Relaxed structures from a DFT study of the etch step (*C)3Si• + C2F6(g) → (*C)3SiF + CF3(CF2)(g) (the dangling bond taking F from C2F6) on 4H-SiC(0001), with one H on each top Si atom

They can include metastable forms, forms that only their symmetry keeps from distorting, and reference structures, such as a clean host or a free molecule. Many lattices were held, and may come from another functional. Learned potentials proposed many of the starting structures, and made any amorphous part.

A slab (50 C, 6 F, 23 H and 48 Si atoms, net moment 1 μB), relaxed in r2SCAN+rVV10 with the first 36 atoms held:
127
Lattice="10.6518 0 0 -5.3259 9.2248 0 0 0 27.5" pbc="T T F"
H 0 0 6
H 5.326 0 6
H 2.663 1.537 6
H 7.989 1.537 6
H 0 3.075 6
H 5.326 3.075 6
H -2.663 4.612 6
H 2.663 4.612 6
H 0 6.15 6
H 5.326 6.15 6
H -2.663 7.687 6
H 2.663 7.687 6
C 0 0 7.098
C 5.326 0 7.098
C 2.663 1.537 7.098
C 7.989 1.537 7.098
C 0 3.075 7.098
C 5.326 3.075 7.098
C -2.663 4.612 7.098
C 2.663 4.612 7.098
C 0 6.15 7.098
C 5.326 6.15 7.098
C -2.663 7.687 7.098
C 2.663 7.687 7.098
Si 3.551 0 7.729
Si 8.877 0 7.729
Si 0.888 1.537 7.729
Si 6.214 1.537 7.729
Si -1.775 3.075 7.729
Si 3.551 3.075 7.729
Si 0.888 4.612 7.729
Si 6.213 4.612 7.729
Si -1.775 6.15 7.729
Si 3.551 6.15 7.729
Si -4.438 7.687 7.729
Si 0.888 7.687 7.729
C 3.551 0 9.615
C 8.877 0 9.615
C 0.888 1.537 9.615
C 6.214 1.538 9.615
C -1.775 3.075 9.615
C 3.551 3.075 9.615
C 0.888 4.612 9.615
C 6.214 4.612 9.615
C -1.775 6.15 9.615
C 3.55 6.15 9.615
C -4.438 7.687 9.615
C 0.888 7.688 9.615
Si 0 0 10.244
Si 5.326 0 10.244
Si 2.663 1.537 10.244
Si 7.99 1.537 10.243
Si 0 3.074 10.243
Si 5.326 3.075 10.243
Si -2.663 4.612 10.243
Si 2.663 4.612 10.244
Si 5.326 6.149 10.243
Si 0 6.15 10.243
Si -2.662 7.687 10.243
Si 2.663 7.687 10.243
C 0.001 0 12.127
C 5.326 0.001 12.126
C 2.663 1.537 12.126
C 7.991 1.537 12.125
C 0 3.074 12.125
C 5.325 3.076 12.125
C -2.663 4.612 12.127
C 2.663 4.612 12.126
C 5.325 6.149 12.125
C 0 6.151 12.125
C -2.662 7.688 12.125
C 2.663 7.688 12.124
Si 1.776 0 12.762
Si 7.102 0 12.76
Si -0.887 1.537 12.761
Si 4.439 1.538 12.762
Si 1.775 3.075 12.761
Si 7.101 3.074 12.757
Si -0.886 4.613 12.758
Si 4.438 4.612 12.761
Si -3.551 6.151 12.758
Si 1.776 6.15 12.76
Si -0.887 7.688 12.76
Si 4.438 7.687 12.76
C 1.777 6.15 14.649
C 4.438 7.689 14.65
C 1.776 0 14.654
C -0.887 1.538 14.653
C 4.438 1.537 14.654
C 1.776 3.075 14.653
C 7.098 3.068 14.653
C -0.879 4.613 14.654
C 4.439 4.612 14.653
C -3.555 6.156 14.653
C -0.888 7.687 14.651
C 1.775 9.223 14.651
Si 0 0 15.27
Si 5.326 -0.001 15.27
Si 2.663 1.538 15.27
Si 7.989 1.534 15.272
Si 0.002 3.073 15.273
Si 5.325 3.075 15.273
Si -2.662 4.612 15.252
Si 2.663 4.613 15.269
Si 0.004 6.153 15.271
Si 5.322 6.152 15.272
Si -2.661 7.689 15.273
Si 2.664 7.687 15.268
H 2.663 1.538 16.761
H 7.987 1.526 16.76
H 0.005 3.073 16.763
H 5.325 3.075 16.764
H 2.663 4.614 16.759
H 0.015 6.161 16.758
H 5.314 6.159 16.759
H -2.661 7.687 16.763
H 2.664 7.686 16.758
H -0.001 9.22 16.76
H 5.325 9.223 16.76
F -1.192 5.082 18.872
F 6.705 5.27 18.881
F 8.46 3.155 18.957
C -1.94 4.278 19.629
C 7.385 4.984 19.992
F -1.269 3.979 20.741
F -3.011 6.114 20.65
F 6.645 4.187 20.762

A slab (50 C, 6 F, 23 H and 48 Si atoms, net moment 1 μB), relaxed in r2SCAN+rVV10 with the first 36 atoms held:
127
Lattice="10.6518 0 0 -5.3259 9.2248 0 0 0 27.5" pbc="T T F"
H 0 0 6
H 5.326 0 6
H 2.663 1.537 6
H 7.989 1.537 6
H 0 3.075 6
H 5.326 3.075 6
H -2.663 4.612 6
H 2.663 4.612 6
H 0 6.15 6
H 5.326 6.15 6
H -2.663 7.687 6
H 2.663 7.687 6
C 0 0 7.098
C 5.326 0 7.098
C 2.663 1.537 7.098
C 7.989 1.537 7.098
C 0 3.075 7.098
C 5.326 3.075 7.098
C -2.663 4.612 7.098
C 2.663 4.612 7.098
C 0 6.15 7.098
C 5.326 6.15 7.098
C -2.663 7.687 7.098
C 2.663 7.687 7.098
Si 3.551 0 7.729
Si 8.877 0 7.729
Si 0.888 1.537 7.729
Si 6.214 1.537 7.729
Si -1.775 3.075 7.729
Si 3.551 3.075 7.729
Si 0.888 4.612 7.729
Si 6.213 4.612 7.729
Si -1.775 6.15 7.729
Si 3.551 6.15 7.729
Si -4.438 7.687 7.729
Si 0.888 7.687 7.729
C 3.551 0 9.615
C 8.877 0 9.615
C 0.888 1.538 9.615
C 6.214 1.538 9.615
C -1.775 3.075 9.615
C 3.551 3.075 9.615
C 0.888 4.613 9.615
C 6.214 4.613 9.615
C -1.775 6.15 9.615
C 3.551 6.15 9.615
C -4.438 7.688 9.615
C 0.888 7.688 9.615
Si 0 0.001 10.244
Si 5.326 0 10.244
Si 2.663 1.538 10.244
Si 7.989 1.538 10.243
Si 0.001 3.075 10.244
Si 5.326 3.075 10.244
Si -2.663 4.613 10.245
Si 2.664 4.613 10.244
Si 0 6.151 10.244
Si 5.326 6.15 10.244
Si -2.663 7.688 10.244
Si 2.663 7.688 10.243
C 0.001 0.001 12.126
C 5.326 0 12.126
C 2.664 1.538 12.126
C 7.99 1.538 12.125
C 0.001 3.076 12.125
C 5.326 3.075 12.126
C -2.662 4.613 12.128
C 2.664 4.613 12.126
C 0 6.15 12.126
C 5.327 6.15 12.126
C -2.662 7.688 12.127
C 2.664 7.688 12.125
Si 1.776 0 12.762
Si 7.102 0 12.759
Si -0.886 1.538 12.761
Si 4.439 1.538 12.762
Si 1.776 3.075 12.761
Si 7.1 3.074 12.759
Si -0.885 4.613 12.76
Si 4.439 4.613 12.762
Si -3.551 6.152 12.762
Si 1.776 6.15 12.761
Si -0.887 7.688 12.763
Si 4.439 7.688 12.761
C 7.103 0.001 14.649
C 1.777 0 14.653
C -0.886 1.538 14.652
C 4.44 1.539 14.653
C 1.776 3.075 14.65
C 7.104 3.078 14.654
C -0.889 4.613 14.655
C 4.439 4.613 14.653
C -3.547 6.147 14.657
C 1.776 6.151 14.651
C -0.885 7.689 14.654
C 4.44 7.688 14.651
Si -2.661 4.612 15.23
Si 0.001 0 15.273
Si 5.329 0.001 15.273
Si 2.664 1.538 15.273
Si 7.992 1.535 15.268
Si 0.003 3.073 15.275
Si 5.325 3.076 15.274
Si 2.663 4.613 15.27
Si 0.003 6.152 15.275
Si 5.324 6.151 15.276
Si -2.66 7.69 15.276
Si 2.664 7.688 15.271
H 5.332 0.004 16.763
H 10.648 0.001 16.764
H 2.662 1.539 16.764
H 7.984 1.528 16.756
H 0.014 3.072 16.762
H 5.322 3.071 16.764
H 2.663 4.613 16.758
F 7.991 4.601 16.838
H 0.011 6.152 16.763
H 5.318 6.16 16.765
H -2.66 7.692 16.763
H 2.664 7.689 16.762
F -1.252 2.624 19.139
C 7.067 2.518 19.179
F 8.475 0.66 19.324
F 6.911 3.801 19.446
F 6.009 1.807 19.537
C 8.379 1.947 19.671
F 8.482 2.024 21.011

A slab (50 C, 6 F, 23 H and 48 Si atoms, net moment 1 μB), relaxed in r2SCAN+rVV10 with the first 36 atoms held:
127
Lattice="10.6518 0 0 -5.3259 9.2248 0 0 0 27.5" pbc="T T F"
H 0 0 6
H 5.326 0 6
H 2.663 1.537 6
H 7.989 1.537 6
H 0 3.075 6
H 5.326 3.075 6
H -2.663 4.612 6
H 2.663 4.612 6
H 0 6.15 6
H 5.326 6.15 6
H -2.663 7.687 6
H 2.663 7.687 6
C 0 0 7.098
C 5.326 0 7.098
C 2.663 1.537 7.098
C 7.989 1.537 7.098
C 0 3.075 7.098
C 5.326 3.075 7.098
C -2.663 4.612 7.098
C 2.663 4.612 7.098
C 0 6.15 7.098
C 5.326 6.15 7.098
C -2.663 7.687 7.098
C 2.663 7.687 7.098
Si 3.551 0 7.729
Si 8.877 0 7.729
Si 0.888 1.537 7.729
Si 6.214 1.537 7.729
Si -1.775 3.075 7.729
Si 3.551 3.075 7.729
Si 0.888 4.612 7.729
Si 6.213 4.612 7.729
Si -1.775 6.15 7.729
Si 3.551 6.15 7.729
Si -4.438 7.687 7.729
Si 0.888 7.687 7.729
C 3.551 0 9.615
C 8.877 -0.001 9.615
C 0.888 1.537 9.615
C 6.214 1.538 9.615
C -1.775 3.075 9.614
C 3.55 3.075 9.615
C 0.887 4.612 9.616
C 6.214 4.612 9.615
C -1.776 6.149 9.615
C 3.55 6.15 9.615
C -4.438 7.687 9.616
C 0.888 7.688 9.615
Si 0 0 10.245
Si 5.326 0 10.245
Si 2.663 1.537 10.244
Si 7.99 1.537 10.243
Si 0 3.074 10.243
Si 5.325 3.076 10.243
Si -2.663 4.612 10.244
Si 2.663 4.612 10.245
Si 5.326 6.149 10.243
Si 0 6.151 10.243
Si -2.662 7.687 10.243
Si 2.663 7.687 10.244
C 5.326 0.001 12.127
C 2.663 1.537 12.126
C 7.99 1.538 12.125
C -0.001 3.073 12.125
C 5.325 3.076 12.125
C -2.663 4.612 12.127
C 2.662 4.612 12.128
C 5.325 6.148 12.125
C -0.001 6.151 12.125
C -2.661 7.687 12.125
C 2.663 7.687 12.126
C -5.325 9.224 12.128
Si 1.776 -0.001 12.762
Si 7.102 0.001 12.762
Si -0.888 1.537 12.761
Si 4.438 1.539 12.762
Si 1.774 3.074 12.762
Si 7.1 3.074 12.757
Si -0.886 4.612 12.758
Si 4.438 4.612 12.762
Si -3.551 6.151 12.758
Si 1.774 6.15 12.762
Si -0.887 7.688 12.761
Si 4.438 7.686 12.762
C 1.776 0 14.653
C 7.102 0 14.653
C -0.888 1.537 14.653
C 4.437 1.537 14.653
C 1.776 3.074 14.654
C 7.097 3.068 14.651
C -0.88 4.612 14.651
C 4.438 4.612 14.654
C -3.555 6.156 14.652
C 1.775 6.15 14.654
C -0.888 7.687 14.653
C 4.437 7.687 14.654
Si 0 0 15.271
Si 5.326 0 15.27
Si 2.663 1.537 15.271
Si 7.989 1.536 15.274
Si 0.001 3.073 15.274
Si 5.324 3.075 15.274
Si -2.663 4.612 15.25
Si 2.662 4.612 15.271
Si 0.001 6.151 15.274
Si 5.324 6.15 15.274
Si -2.663 7.688 15.274
Si 2.663 7.688 15.271
H 0 0 16.761
H 5.327 0.001 16.76
H 2.662 1.536 16.761
H 7.989 1.536 16.764
H 0.002 3.073 16.764
H 5.323 3.074 16.764
H 2.663 4.612 16.761
H 5.324 6.15 16.765
H 0.001 6.151 16.764
H -2.662 7.689 16.764
H 2.66 7.689 16.761
F 7.704 4.72 18.849
C 7.901 4.733 20.169
F -1.852 5.671 20.466
F 6.105 6.224 20.515
F 8.368 3.544 20.551
F 5.668 4.098 20.59
C 6.568 5.033 20.894
F 6.762 5.041 22.213

A slab (50 C, 6 F, 23 H and 48 Si atoms, net moment 1 μB), relaxed in r2SCAN+rVV10 with the first 36 atoms held:
127
Lattice="10.6518 0 0 -5.3259 9.2248 0 0 0 27.5" pbc="T T F"
H 0 0 6
H 5.326 0 6
H 2.663 1.537 6
H 7.989 1.537 6
H 0 3.075 6
H 5.326 3.075 6
H -2.663 4.612 6
H 2.663 4.612 6
H 0 6.15 6
H 5.326 6.15 6
H -2.663 7.687 6
H 2.663 7.687 6
C 0 0 7.098
C 5.326 0 7.098
C 2.663 1.537 7.098
C 7.989 1.537 7.098
C 0 3.075 7.098
C 5.326 3.075 7.098
C -2.663 4.612 7.098
C 2.663 4.612 7.098
C 0 6.15 7.098
C 5.326 6.15 7.098
C -2.663 7.687 7.098
C 2.663 7.687 7.098
Si 3.551 0 7.729
Si 8.877 0 7.729
Si 0.888 1.537 7.729
Si 6.214 1.537 7.729
Si -1.775 3.075 7.729
Si 3.551 3.075 7.729
Si 0.888 4.612 7.729
Si 6.213 4.612 7.729
Si -1.775 6.15 7.729
Si 3.551 6.15 7.729
Si -4.438 7.687 7.729
Si 0.888 7.687 7.729
C 3.551 0 9.615
C 8.877 -0.001 9.615
C 0.888 1.537 9.615
C 6.214 1.538 9.616
C -1.775 3.075 9.614
C 3.55 3.075 9.615
C 0.887 4.612 9.615
C 6.214 4.612 9.615
C -1.775 6.149 9.615
C 3.55 6.15 9.615
C -4.438 7.687 9.615
C 0.888 7.688 9.615
Si 0 0 10.245
Si 5.326 0 10.245
Si 2.663 1.537 10.244
Si 7.99 1.537 10.243
Si 0 3.074 10.243
Si 5.325 3.075 10.243
Si -2.663 4.612 10.243
Si 2.663 4.612 10.245
Si 5.325 6.149 10.243
Si 0 6.15 10.243
Si -2.662 7.687 10.243
Si 2.663 7.687 10.244
C 5.326 0.001 12.128
C 2.663 1.537 12.127
C 7.99 1.537 12.125
C -0.001 3.073 12.125
C 5.325 3.076 12.125
C -2.663 4.612 12.126
C 2.662 4.612 12.127
C 5.325 6.148 12.125
C -0.001 6.151 12.125
C -2.662 7.687 12.125
C 2.663 7.687 12.126
C -5.325 9.223 12.127
Si 1.776 -0.001 12.762
Si 7.102 0 12.762
Si -0.888 1.537 12.76
Si 4.438 1.538 12.762
Si 1.774 3.074 12.762
Si 7.1 3.073 12.757
Si -0.886 4.612 12.757
Si 4.437 4.612 12.762
Si 1.774 6.15 12.762
Si -3.551 6.151 12.757
Si -0.888 7.687 12.761
Si 4.438 7.686 12.762
C 1.776 0.001 14.653
C -0.888 1.537 14.652
C 4.438 1.537 14.654
C 1.776 3.075 14.652
C 7.097 3.067 14.652
C -0.88 4.612 14.651
C 4.438 4.612 14.654
C 1.775 6.15 14.653
C -3.555 6.156 14.651
C -0.888 7.687 14.653
C 4.437 7.687 14.654
C 1.776 9.224 14.653
Si -2.663 4.612 15.248
Si 0 0 15.27
Si 5.326 -0.001 15.271
Si 2.663 1.538 15.272
Si 7.99 1.535 15.273
Si 0.001 3.073 15.272
Si 5.325 3.074 15.274
Si 2.662 4.612 15.272
Si 5.324 6.15 15.273
Si 0.001 6.151 15.273
Si -2.662 7.689 15.273
Si 2.663 7.687 15.272
H 0 0.001 16.761
H 2.663 1.538 16.762
H 7.991 1.535 16.763
H 0.002 3.069 16.761
H 5.33 3.077 16.764
H 2.66 4.612 16.762
H 0.002 6.153 16.762
H 5.325 6.15 16.762
H -2.665 7.688 16.762
H 2.663 7.686 16.762
H -0.001 9.22 16.761
F -1.897 4.7 18.751
F 0.836 4.582 19.138
F -0.209 2.779 19.752
C -0.015 4.068 20.028
C -1.361 4.826 19.967
F -1.165 6.119 20.225
F -2.204 4.324 20.869
F 0.51 4.179 21.248
